Simulation summary

## Ag on Zr's site in amorphous ZrB2, mean over sites
r2SCAN meta-GGA results
remark: a learned potential made the glass
q_Bader(Ag): -0.06 e
QTAIM atomic volume of Ag: 17.0 Å^3
magnetic moment on Ag: 0 μB
nearest-neighbor distance of Ag: 2.35 Å

## an extra Ag atom in amorphous TiO2, charge +2, mean over cells' lowest sites
r2SCAN meta-GGA results
remark: a learned potential made the glass; charge or spin leaves the guest in some cells
q_Bader(Ag): 0.98 e
M_tot: 1 μB

## an extra Ag atom in amorphous Ru50Ti50, relaxed from the largest voids, mean over sites
r2SCAN meta-GGA results
remark: a learned potential made the glass
atoms-in-molecules (AIM) charge on Ag at the saddle of the easiest diffusion jump: -0.71 e
VB(Ag) at the TS of the lowest-Ea hop: 19.4 Å^3
local moment on the Ag atom at the top of the lowest migration barrier: 0 μB
distance from Ag to its nearest atom at the easiest hop's saddle: 2.52 Å

## ScAl [Pm-3m], Ag migration by the vacancy mechanism, on Al's site, paired with a vacancy of Al
r2SCAN meta-GGA results
net atomic charge of Ag from Bader analysis, lowest-energy state: -1.40 e
μ(Ag) in the lowest-energy state: 0 μB
defect relaxation volume in the ground state: 0.8 Å^3
shortest Ag-Sc distance in the lowest-energy state: 2.90 Å
shortest Ag-Al distance in the lowest-energy state: 3.32 Å